Calculated properties

crystal & space group & case & functional & remark & result \\
\hline
amorphous oxide with a metal composition of In:Ga:Zn = 1:2:1 & - & Ga atom (neighbours O at 1.80, 1.86 and 1.88 Å; H at 1.61 Å; nearest metal In at 3.02 Å; 1.61 Å from the defect) at an O vacancy holding one H (charge 0; as H on metal; the missing O was bonded to 1 In and 2 Ga; nearest metals Ga at 1.9 Å, In at 2.6 Å, Ga at 2.7 Å, In at 3.0 Å and In at 3.6 Å) & r2SCAN & a learned potential made the glass; this form is never the stable one in HSE06 & s-like net spin within the atom's PAW radius 0.012 electrons; p contribution to the atom's net spin in its projector augmented-wave (PAW) sphere 0.015 electrons; d-projected spin population within the atomic PAW sphere 0.002 electrons \\
nitrogen substituting for oxygen in amorphous indium zinc oxide with In:Zn = 5:1 & - & O site, pre-defect bonds 1.86/1.98 Å to Zn and 2.04 Å to In, E$_{F}$ = E$_{C}$, vs. ½N$_{2}$ and ½O$_{2}$ & r2SCAN & a learned potential made the glass; not checked against measurements, and a related check on crystals missed; a single hole may be bound too weakly; one site in one model & formation energy of the defect in the 0 charge state 4.29 eV \\
a-In-Ga-O (In:Ga = 3:1) containing an H_i defect & - & Ga–H configuration (1.54 Å), 2.46 Å between H and the closest O, charge state q = -1 & r2SCAN & a learned potential made the glass; this method's wavenumbers just missed their lab check & top harmonic frequency among the H vibrations 2050 cm-1; net Bader charge of H -0.37 e \\
L12 ScGa3 & Pm-3m & r2SCAN structure & r²SCAN + Boltzmann transport with a constant mean free path & not checked against measurements & [ρ(B) − ρ(0)]/ρ(0) (orbital, B ⊥ J, mean of three axes, Bλ = 100 T nm) 1.2 %; [ρ(B) − ρ(0)]/ρ(0) (orbital, B ⊥ J, mean of three axes, Bλ = 1000 T nm) 31 %; longitudinal orbital magnetoresistance Δρ/ρ at Bℓ = 100 T nm, averaged over three axes 0.95 %; longitudinal orbital magnetoresistance Δρ/ρ at Bℓ = 1000 T nm, averaged over three axes 19 % \\
Ru in place of one Si atom 5.1 Å below the Si-terminated PtSi(011) surface & - & axes b < a < c, Ru relaxes off the site & BEEF-vdW on rescaled rev-vdW-DF2 geometries & the same calculation in rev-vdW-DF2 missed its lab check on pure metals & substitution energy E$_{sub}$ (Ru on the Si site, elemental solid reference states) 2.32 eV \\
hexagonal wurtzite Zn$_{0.67}$Mg$_{0.33}$O with 2.08% oxygen deficiency in the form of uncompensated vacancies & - & zero pressure, single Zn$_{32}$Mg$_{16}$O$_{47}$ SQS realization, uniform (no nucleation or domain walls) switching through the layered hexagonal structure & PBEsol & not checked against measurements & energy barrier to polarisation reversal, ΔE$_{b}$ 60.3 meV per formula unit; E$_{reversed}$ − E$_{initial}$ (dopants fixed in place) 0.2 meV per formula unit; P$_{s}$ = ΔP/2 along the c axis 83.1 μC/cm² \\
H-passivated Si(001)-(2×1) & - & reaction AsH3(g) + H* → AsH2* + H2(g) (exchange with a surface group; the two bonds swap partners) at a surface Si atom, 2.36 nm² surface cell & r²SCAN+rVV10 & not checked against measurements & ΔE$_{ads}$ before reaction (negative if bound) -0.20 eV; reaction energy from separated reactants to separated products -0.41 eV; pre-desorption reaction energy, from separated reactants to adsorbed products -0.42 eV; desorption energy of the gaseous product 0.01 eV \\
methyl-functionalized amorphous SiO$_{2}$ (model of SiOCH) with 2.8 Si-CH$_{3}$/nm² and 1.4 OH/nm² & - & reaction BuCHCH2 → C6H12(CH3)* (in which the surface's Si-C bond parts, with what it took from the surface in brackets; BuCHCH2 = 1-hexene), 1.45 nm² periodic slab, gas held at 10 Pa & transition-state theory on optB88-vdW//r²SCAN+rVV10 & r2SCAN+rVV10 missed its lab check on sticking probabilities; one patch of a glass that a learned potential made; the slab may have a lower form; with estimated vibrations & log10 of the site-normalised net rate (s⁻¹) at 150 °C, parallel reactions not considered -34.2; log10 of the site-normalised net rate (s⁻¹) at 250 °C, parallel reactions not considered -28.0; log10 of the site-normalised net rate (s⁻¹) at 350 °C, parallel reactions not considered -23.7; log10 of the site-normalised net rate (s⁻¹) at 450 °C, parallel reactions not considered -20.5 \\
monoclinic HfO$_{2}$ & - & H$_{\mathrm{O}}$ center, threefold-coordinated O site, charge state -1, H displaced off-site on relaxation & PBEsol & - & distance r(H–O) to the 4th nearest O (counting atoms neighbouring H or its site before relaxation) 2.60 Å \\
Pt$_{2}$Al & Pmma & r2SCAN-optimized geometry with lattice parameters b < c < a & PBEsol + Boltzmann transport with a constant relaxation time & the same calculation in r2SCAN missed its lab check on Hall coefficients for a constant mean free path; the mean Hall coefficient's sign depends on the scattering that is assumed & ordinary Hall coefficient for B ∥ a and ω$_{cτ}$ ≪ 1 at 295 K (R$_{H}$ < 0 for electrons) -19.0 ×10⁻¹⁰ m³/C; ordinary R$_{H}$ (B ∥ b, B → 0, 295 K) -19.7 ×10⁻¹⁰ m³/C; low-field ordinary Hall coefficient R$_{H}$ at 295 K for B ∥ c 2.53 ×10⁻¹⁰ m³/C; low-field ordinary Hall constant at 295 K, averaged over field directions (positive if hole-like) -12.1 ×10⁻¹⁰ m³/C \\
Co_5/θ-TaN(0001) with 1 ML NH occupying the next N sites & - & putative global minimum, unreacted with the surface & r²SCAN+rVV10 & this method missed its lab check; rests on an intact structure that is metastable against reacting with the surface; the program warned about an electronic state; the slab's magnetism may be an artefact; an idealized termination & E$_{b}$/n relative to isolated adatoms (positive = attractive) -0.09 eV; energy to remove one atom from the cluster as an isolated adatom -0.52 eV; E$_{b}$/n relative to isolated gas-phase atoms (positive = bound) 2.87 eV; energy required to break up into separate 3- and 2-atom clusters on the surface -0.31 eV \\
Si$_{0.5}$Ge$_{0.5}$(100)-(2×1) slab whose dimer atoms each carry one H & - & reaction Si-H* + TiCl4 → Si-TiCl3* + HCl (ligand exchange on a hydrogen-ended surface), 1.22 nm² surface cell & transition-state theory on r²SCAN+rVV10 & not checked against measurements; one random arrangement of the alloy & log10 of the surface reaction rate constant in s⁻¹, starting from the adsorbed state, at 300 °C 0.0; log10 of the surface reaction rate constant in s⁻¹, starting from the adsorbed state, at 400 °C 1.9 \\